Calculated properties

crystal	space group	method	thermodynamic critical field at 0 K [mT]
CaF2-type cobalt disilicide	-	derived from r2SCAN and from Eliashberg theory (on PBEsol's linear response)	3
Li2AuSn	F-43m	derived from r2SCAN and from Eliashberg theory (on PBEsol's linear response)	1
L12 NbRu₃	Pm3̄m	derived from r2SCAN and from Eliashberg theory (on PBEsol's linear response)	114